{"compound": "Ni atom dissolved interstitially in amorphous SiO₂", "system": "charge -1 e, most stable site in each amorphous cell, cell-averaged", "method": "DFT (r2SCAN)", "remark": "a learned potential made the glass", "atoms-in-molecules (AIM) charge on Ni [e]": 0.16, "total spin moment M_tot [μ_B]": 1}
{"compound": "clean (010)-oriented NiSi surface (Pnma convention, b shorter than a and c)", "system": "surface Ni atom (bonded to 5 Si, and to Ga of the adsorbate; 0.1 Å above the adsorbate-free surface's top heavy atom) beside reacted GaMe3 (split into CH3Ga (on Ni and Si) and 2 × CH3 (on Si)), surface coverage 0.89 nm⁻²", "method": "r²SCAN on r²SCAN+rVV10 geometries", "remark": "the thin slab distorts; the surface is metastable, as it has a lower form; other products may be lower", "ground-state Bader charge of Ni [e]": -0.48, "Q_Bader of Ni (final state, incl. core-hole charge) [e]": -0.08}
{"compound": "bare NiAl(110)", "system": "surface Ni atom (bonded to 6 Al and 4 Ni, and to B of the adsorbate; 0.2 Å below the adsorbate-free surface's top heavy atom) beside intact adsorbed BH3, coverage 1.08 per nm²", "method": "r²SCAN on r²SCAN+rVV10 geometries", "ground-state Bader charge of Ni [e]": -1.50, "Q_Bader of Ni (final state, incl. core-hole charge) [e]": -0.75}
{"compound": "one Ni atom on free-standing monolayer GaSe with one Se vacancy in the upper face", "system": "where it lands from above", "method": "r²SCAN+rVV10", "atoms-in-molecules (AIM) charge on Ni [e]": -0.24, "Hirshfeld magnetic moment of Ni [μ_B]": 0.00, "total spin moment M_tot [μ_B]": 0, "closest Ni–Ga distance [Å]": 2.32}
{"compound": "TaC", "space_group": "Fm-3m", "system": "Ni on C's site", "method": "DFT (r2SCAN)", "partial charge on nickel from Bader analysis [e]": -1.28, "magnetic moment on the Ni atom [μ_B]": 0.0, "Ω_rel [Å³]": 7.4, "nearest Ni–Ta separation [Å]": 2.37}